Calculated properties

At the DFT (r2SCAN) level, a single Sc impurity in organosilicate low-k glass (SiCOH) with one methyl group for each three Si (charge state +1, averaged over the lowest-energy site in each cell) (remark: this method missed its lab check; the glass is a bond-switching model) shows a nearest-neighbour distance from Sc of 1.88 Å.
According to DFT (r2SCAN), Sc_Si at the C core of the 30° Shockley partial dislocation in cubic SiC in F-43m (Burgers vector 1/6⟨112⟩, line along ⟨110⟩, glide plane (111), core structure: glide set, with its core atoms paired along the line, one defect per 12.3 Å of line) has a distance between Sc and its closest neighboring atom at the core, charge -1 of 2.10 Å, a Loewdin partial charge of the scandium atom at the dislocation core, for overall defect charge -1 of 1.08 e, a distance from the dislocation core center to the most stable site, q = -1 of 2.7 Å and an excess Voronoi cell volume in the defect-free core at its preferred segregation site (charge state -1) of 4.5 %.
According to DFT (r2SCAN), substitutional Sc on the Al site at a pure-screw threading dislocation (b = c) in hexagonal AlN in P6$_{3}$mc (b = [0001], u = [0001], lowest-energy core of those found, linear defect density 1/(10.0 Å)) has a distance between Sc and its closest neighboring atom at the core, charge 0 of 2.17 Å, a Loewdin partial charge of the scandium atom at the dislocation core, for overall defect charge 0 of 1.34 e, a distance from the dislocation core center to the most stable site, q = 0 of 1.9 Å and an excess Voronoi cell volume in the defect-free core at its preferred segregation site (charge state 0) of 18.8 %.